Computed values

r²SCAN predicts that As2 Ca1 Ir1 Ru1 (I-4m2) has a calculated density of 8.539 g/cm³, an average nearest-neighbor distance of 2.596 Å, a cell parameter a of 4.099 Å, a cell length c of 11.19 Å and a mean Ca-site bond distance (CN = 22) of 3.564 Å.
HSE06 predicts that Bi1 Cu1 Rb2 (Cmcm) has a calculated density of 4.746 g/cm³, an average nearest-neighbor distance of 3.149 Å, a cell parameter a of 11.30 Å, a unit-cell edge length b of 8.100 Å, a cell length c of 6.783 Å and a mean Cu-site bond distance (CN = 2) of 2.597 Å.
r²SCAN predicts that Al1 As1 B2 Ga1 Sb3 (Pm) has a calculated density of 5.279 g/cm³, an average nearest-neighbor distance of 2.295 Å, a cell parameter a of 6.605 Å, a unit-cell edge length b of 3.916 Å, a cell length c of 6.792 Å and a lattice angle β of the conventional cell of 90.03 deg.
r²SCAN gives Ag2 Al1 Cu2 In1 Zr2 (P-4m2) a calculated density of 8.053 g/cm³, an average nearest-neighbor distance of 2.789 Å, a cell parameter a of 4.585 Å, a cell length c of 6.541 Å and a mean Cu-site bond distance (CN = 14) of 3.004 Å.
HSE06 gives Br1 Cl1 Mg2 S4 Sb2 (Cm) a calculated density of 3.789 g/cm³, an average nearest-neighbor distance of 2.509 Å, a cell parameter a of 12.71 Å, a unit-cell edge length b of 3.793 Å, a cell length c of 9.742 Å and a lattice angle β of the conventional cell of 91.15 deg.
r²SCAN predicts that P3 Pb1 Sb1 Sn2 Zn1 (P1) has a calculated density of 5.480 g/cm³, an average nearest-neighbor distance of 2.537 Å, a cell parameter a of 6.008 Å, a unit-cell edge length b of 6.191 Å, a cell length c of 6.886 Å and a mean Pb-site bond distance (CN = 4) of 2.882 Å.
r²SCAN gives Mg1 O6 P2 (C2/m) a calculated density of 2.945 g/cm³, an average nearest-neighbor distance of 1.576 Å, a cell parameter a of 9.952 Å, a unit-cell edge length b of 3.552 Å, a cell length c of 5.906 Å and a lattice angle β of the conventional cell of 100.0 deg. Experiment gives Mg1 O6 P2 (amorphous) a density of 2.43 g/cm³ (melt-quenched glass).
r²SCAN predicts that Mg4 S2 Se1 Te1 (Pmm2) has a calculated density of 2.934 g/cm³, an average nearest-neighbor distance of 2.528 Å, a cell parameter a of 4.205 Å, a unit-cell edge length b of 8.426 Å, a cell length c of 5.877 Å and a mean S–neighbor distance (4 nearest neighbors) of 2.489 Å.
r²SCAN predicts that ZnHgSe2 (P-4m2) has a calculated density of 6.776 g/cm³, an average nearest-neighbor distance of 2.520 Å, a mean Zn–neighbor distance (4 nearest neighbors) of 2.472 Å and a mean Hg–neighbor distance (4 nearest neighbors) of 2.665 Å.
r²SCAN gives Cd5MgS4Se2 (P-3m1) a calculated density of 5.820 g/cm³, an average nearest-neighbor distance of 2.735 Å, a cell parameter a of 3.883 Å, a cell length c of 19.07 Å and a mean Mg-site bond distance (CN = 6) of 2.665 Å.
PBEsol gives Cd4SO3 (P63mc) a calculated density of 6.074 g/cm³, an average nearest-neighbor distance of 2.239 Å, a cell parameter a of 7.461 Å, a cell length c of 6.008 Å, a mean S–neighbor distance (4 nearest neighbors) of 2.496 Å and a mean O–neighbor distance (4 nearest neighbors) of 2.210 Å.
r²SCAN gives CaF2-type NiSi2 ((001)-plane biaxial strain: +1%) a calculated density of 4.856 g/cm³, an average nearest-neighbor distance of 2.337 Å, a shortest Ni–X distance (X in the first shell) of 2.337 Å, a longest center-to-vertex distance in the Ni coordination polyhedron of 2.337 Å and an out-of-plane strain normal to (001) of -1.291 %. When unstrained NiSi2 (cubic, Fm-3m) is measured, the density is 4.83 g/cm³ (298 K).
r²SCAN predicts that LaRhCo2 (R-3m) has a calculated density of 7.784 g/cm³, an average nearest-neighbor distance of 2.535 Å, a cell parameter a of 4.218 Å, a cell length c of 14.94 Å and a mean Rh-site bond distance (CN = 6) of 2.453 Å.
r²SCAN predicts that Mg2YPd2 (I4/mmm) has a calculated density of 5.785 g/cm³, an average nearest-neighbor distance of 2.758 Å, a cell parameter a of 4.037 Å, a cell length c of 12.34 Å and a mean first-shell distance ⟨R⟩ for the Pd site of 2.641 Å.
r²SCAN gives Rh2 Ti1 Zn1 (Fm-3m) a calculated density of 9.594 g/cm³, an average nearest-neighbor distance of 2.618 Å, a cell parameter a of 6.045 Å and a mean Ti-site bond distance (CN = 12) of 2.753 Å.
r²SCAN gives Hf1 Ru2 Sb2 Zr1 (P-4m2) a calculated density of 9.503 g/cm³, an average nearest-neighbor distance of 2.725 Å, a mean Hf–neighbor distance (4 nearest neighbors) of 2.720 Å and a mean Zr–neighbor distance (4 nearest neighbors) of 2.736 Å.
r²SCAN gives Ag1 C2 Ga1 V4 (P-6m2) a calculated density of 6.935 g/cm³, an average nearest-neighbor distance of 2.194 Å, a cell parameter a of 2.915 Å, a cell length c of 13.19 Å and a mean Ag-site bond distance (CN = 12) of 2.891 Å.
r²SCAN gives Al3 As1 In1 Sb3 (P3m1) a calculated density of 4.537 g/cm³, an average nearest-neighbor distance of 2.621 Å, a cell parameter a of 4.333 Å, a cell length c of 14.32 Å and a mean Al-site bond distance (CN = 4) of 2.634 Å.
r²SCAN gives H6 Li2 Pt1 (Fm-3m) ((001)-plane biaxial strain: +2.4%) a calculated density of 4.611 g/cm³, an average nearest-neighbor distance of 1.798 Å, a shortest Li–X distance (X in the first shell) of 2.379 Å, a longest center-to-vertex distance in the Li coordination polyhedron of 2.422 Å and an out-of-plane strain normal to (001) of -1.380 %.
r²SCAN predicts that Al4PBiSb2 (R3m) has a calculated density of 4.431 g/cm³, an average nearest-neighbor distance of 2.571 Å, a cell parameter a of 4.274 Å, a cell length c of 42.03 Å and a mean first-shell distance ⟨R⟩ for the Al site of 2.619 Å.
HSE06 predicts that Ca1 O4 Sr3 (Pm-3m) (ε_[001] = -0.5%, uniaxial) has a calculated density of 4.642 g/cm³, an average nearest-neighbor distance of 2.531 Å, a shortest Ca–X distance (X in the first shell) of 2.531 Å, a longest center-to-vertex distance in the Ca coordination polyhedron of 2.546 Å and an average transverse strain of 0.111 %.
r²SCAN predicts that Al1 H1 K1 Sb1 (R3m) has a calculated density of 2.995 g/cm³, an average nearest-neighbor distance of 2.191 Å, a cell parameter a of 4.361 Å, a cell length c of 19.07 Å and a mean K-site bond distance (CN = 3) of 2.772 Å.
r²SCAN gives Al2 Sc1 Ti1 Zn4 (P4/mmm) a calculated density of 5.456 g/cm³, an average nearest-neighbor distance of 2.705 Å, a cell parameter a of 4.494 Å, a cell length c of 6.153 Å and a mean Zn-site bond distance (CN = 14) of 2.904 Å.
r²SCAN gives As1 Cu3 Mg2 (R-3m) a calculated density of 5.877 g/cm³, an average nearest-neighbor distance of 2.638 Å, a cell parameter a of 5.026 Å, a cell length c of 12.18 Å and a mean Cu-site bond distance (CN = 12) of 2.719 Å.